Simulation summary

Q: What does DFT (PBEsol) give for cubic caesium germanium iodide in Pm$\bar{3}$m (remark: doubtful)?
A: The E − E(P4/mbm) is 10.77 meV/atom.

Task: estimate the MEAM (force field) result for Pt3Al in Pm-3m.
Answer: E − E(P4/mbm) 0.00 meV/atom

Q: What does rSCAN give for tetragonal strontium titanium oxide?
A: The E − E(P4/mbm) is -0.47 meV/atom.

Task: estimate the DFT (PBE) result for Sr2GaSbO6 in Fm-3m (remark: doubtful: it includes the strain energy of another functional's geometry).
Answer: E − E(P4/mbm) -0.86 meV/atom

Q: What does DFT (r2SCAN) give for SrHfO3 in Pnma?
A: The E − E(P4/mbm) is -11.09 meV/atom.

Q: What does AM05 give for Sr$_{2}$ZrSnO$_{6}$ in Fm$\bar{3}$m (remark: doubtful: it includes the strain energy of another functional's geometry)?
A: The E − E(P4/mbm) is 22.52 meV/atom.